Computed values

Compound; Symmetry; Case; Functional; Remark; Directionally averaged hole effective mass (harmonic mean) [m_0]
gallium aluminum nitride (GaAl2N3); #8; (010) biaxial strain, ε = +1.5%; LDA; -; 0.700
Hf2SnGeO8; #3; -; r2SCAN; doubtful; 3.425
ordered Ge0.25Si0.75O2; #143; P = 6 GPa; r2SCAN; -; 1.814
Ba2ZrTiO6; P4/mmm; +2.4% shear strain between [100] and [001]; PBEsol; doubtful; 1.240